First-principles data

## Hf3GeO8 (100) [P-43m, cubic], terminated by 2 O over HfGe, from the bulk band edges
DFT-r2SCAN results
electron affinity: 3.07 eV